DFT results

## PdCu2Au [I4/mmm]
r²SCAN results
ρλ product along the least favorable axis: 11.5 ×10⁻¹⁶ Ω m²

## Ga$_2$PtY$_8$ [C2/m]
r²SCAN results
mean atomic volume: 27.1 Å³/atom